Sr$_{2}$GaTaO$_{6}$ (I4/m)
functional: G0W0 from r²SCAN, before the exciton
calculated G0W0 band gap without excitonic effects: 6.37 eV

Ba$_{3}$SiO$_{5}$ (I4/mcm)
functional: G0W0 from r²SCAN, before the exciton
calculated G0W0 band gap without excitonic effects: 5.76 eV

Mg$_{3}$ZnO$_{4}$ (Pm-3m)
functional: G0W0 from r²SCAN, before the exciton
calculated G0W0 band gap without excitonic effects: 5.14 eV

CdAl$_{4}$Sb$_{4}$S (R3m)
functional: G0W0 from r²SCAN, before the exciton
calculated G0W0 band gap without excitonic effects: 1.56 eV

CdIn$_{2}$GeN$_{4}$ (Pmn2$_{1}$)
functional: G0W0 from r²SCAN, before the exciton
calculated G0W0 band gap without excitonic effects: 1.37 eV

Mg$_{3}$TeO$_{6}$ (R-3)
functional: G0W0 from r²SCAN, before the exciton
calculated G0W0 band gap without excitonic effects: 6.41 eV

Ba$_{2}$ZnWO$_{6}$ (Fm-3m)
functional: G0W0 from r²SCAN, before the exciton
calculated G0W0 band gap without excitonic effects: 4.84 eV

KNaNb$_{2}$O$_{6}$ (Pm)
functional: G0W0 from r²SCAN, before the exciton
calculated G0W0 band gap without excitonic effects: 3.64 eV